HSE06 on r2SCAN geometries run on a-InGaZnO4 (cooling rate 3 K/ps), Ga atom (with a share of the trapped electrons; neighbours O at 1.86, 1.88 and 2.18 Å; nearest metal Zn at 2.44 Å; 1.67 Å from the defect) at an O vacancy holding one H (charge -1; as H on metal; the missing O was bonded to 1 In, 1 Ga and 2 Zn; nearest metals Ga at 1.7 Å, Zn at 1.9 Å, In at 2.4 Å, Zn at 2.5 Å and Ga at 3.5 Å) (remark: such values missed their lab check; a learned potential made the glass; it may ionize in a larger cell; metals trap two of the electrons, and in HSE06 such forms are almost never as stable as charge +1) finished: ⁷¹Ga quadrupole coupling constant (C_Q) = 33.5 MHz, asymmetry parameter η of the electric field gradient tensor = 0.59
HSE06-D3(BJ)//r2SCAN+rVV10 run on low-cristobalite SiO2(101) with 4.9 single silanol groups per square nanometre, reaction O-Ru(EtCp)* + H2 → O-RuH* + EtCpH (co-reactant's ligand exchange; following O-H* + Ru(EtCp)(dmpd) → O-Ru(EtCp)* + Hdmpd; the grafted Ru is bonded to one O and one OH of the surface; dmpd = 2,4-dimethylpentadienyl), 1.63 nm² surface cell (remark: r2SCAN+rVV10 missed its lab check on barriers; a higher saddle may lie on the way; a lower path may exist; a spin crossing wasn't calculated; the products lie above the transition state; the reference surface relaxed to a lower form; the saddle covers only part of the step) finished: activation energy with respect to the adsorbed reactant = 0.41 eV, ΔE‡ measured from the infinitely separated reactants = 0.02 eV, overall energy barrier including desorption (largest rise from any state to a later one) = 3.28 eV